When BiAg2Sb (Pmma, orthorhombic) ((1+1) SL) is calculated with mBEEF (remark: doubtful), the power reflection coefficient at 589 nm is 77.49 %, the n at 589 nm is 1.673 and the extinction coefficient k at 589 nm is 4.752.
When Sr4Ag4AsPBi2 (P3m1, trigonal) ((1+1) SL) is calculated with OFR2, the power reflection coefficient at 589 nm is 49.98 %, the n at 589 nm is 5.063, the extinction coefficient k at 589 nm is 1.932, the n at 193 nm is 1.409 and the extinction coefficient k at 193 nm is 1.792.
When orthorhombic CoMnGe is calculated with PBEsol, the power reflection coefficient at 589 nm is 57.22 %, the n at 589 nm is 3.070, the n at 193 nm is 1.883 and the extinction coefficient k at 193 nm is 2.173.
We ran optPBE-vdW on Pt4La (I4/mmm, tetragonal) and found that its power reflection coefficient at 589 nm is 55.30 %, its n at 589 nm is 3.477, its extinction coefficient k at 589 nm is 3.327, its n at 193 nm is 1.222 and its extinction coefficient k at 193 nm is 1.902.
When Ga2Au2Ba (P4/nmm, tetragonal) is calculated with PBEsol, the power reflection coefficient at 589 nm is 66.95 %, the n at 589 nm is 1.946, the extinction coefficient k at 589 nm is 3.856, the n at 193 nm is 1.026 and the extinction coefficient k at 193 nm is 1.858.